DFT results

## monoclinic Co1 Ir1 Ni2 Si4 in Pm, monoclinic, (001) plane strained biaxially by +3%
GGA-PBEsol results
volume: 12.8 Å^3/atom

## cubic Al1 In1 O3 in Pm-3m, cubic
GGA-PBEsol results
volume: 9.9 Å^3/atom

## rhombohedral Lu4 O12 Ti3 in R-3, rhombohedral, (0001) plane strained biaxially by -2%
SevenNet-0+D3(BJ) (machine-learned potential) results
volume: 10.8 Å^3/atom

## BiVSe2Te2 in P2/m
PBE+D3(BJ) results
volume: 26.3 Å^3/atom